First-principles data

ReSTe [#160], sheet, number of layers: 3; DFT (LDA); density of states within about 0.2 eV of the Fermi level: 0.821 states/eV per atom
ZrHf2C3 [#164], (10-10)-oriented surface, 5.7 Å thick layer; r²SCAN+SOC; density of states within about 0.2 eV of the Fermi level: 0.639 states/eV per atom
ScSb, (001) film, about 12 Å thick; DFT-PBEsol; density of states within about 0.2 eV of the Fermi level: 0.174 states/eV per atom
auricupride (Cu3Au), (111)-oriented surface, 6.4 Å thick layer; DFT-PBEsol (remark: doubtful); density of states within about 0.2 eV of the Fermi level: 0.511 states/eV per atom
rock-salt HfN [Fm-3m], (001) surface, 9.1 Å film; DFT (LDA); density of states within about 0.2 eV of the Fermi level: 0.439 states/eV per atom
AlNi, (110) film, about 8 Å thick, with silicon in place of the outermost aluminum; DFT-PBE; density of states within about 0.2 eV of the Fermi level: 0.446 states/eV per atom
PtSi, (010) film, about 7 Å thick, with palladium in place of the outermost platinum; DFT-r2SCAN; density of states within about 0.2 eV of the Fermi level: 0.370 states/eV per atom
MnP-type CrP, (001)-oriented surface, 8.8 Å thick layer; DFT-r2SCAN (remark: doubtful); density of states within about 0.2 eV of the Fermi level: 1.068 states/eV per atom
AlAg [#166], (11-20)-oriented surface, 7.3 Å thick layer; DFT-PBE; density of states within about 0.2 eV of the Fermi level: 0.313 states/eV per atom
face-centered cubic Cu, (111)-oriented surface, 8.4 Å thick layer; PBE+D3; density of states within about 0.2 eV of the Fermi level: 0.335 states/eV per atom
Zn2CaSb2 [#164]; DFT-PBE; density of states within about 0.2 eV of the Fermi level: 0.042 states/eV per atom
Pt2GeSi [#31], (100)-oriented surface, 7.3 Å thick layer; DFT-PBEsol; density of states within about 0.2 eV of the Fermi level: 0.438 states/eV per atom
Nb3TiO8 [Cmmm], (010) surface, 3.5 Å film; DFT-r2SCAN; density of states within about 0.2 eV of the Fermi level: 0.548 states/eV per atom
CaSrN [#10], (110)-oriented surface, 12.6 Å thick layer; AM05; density of states within about 0.2 eV of the Fermi level: 0.261 states/eV per atom
MoTi [#65], (010)-oriented surface, 18.4 Å thick layer; DFT-PBE; density of states within about 0.2 eV of the Fermi level: 1.103 states/eV per atom
BeCo [Pm-3m]; DFT-PBE; density of states within about 0.2 eV of the Fermi level: 0.958 states/eV per atom; mean Fermi velocity: 3.471 10⁵ m/s; spin polarisation near the Fermi level: -51.99 %; largest spin moment on one atom: 0.363 μB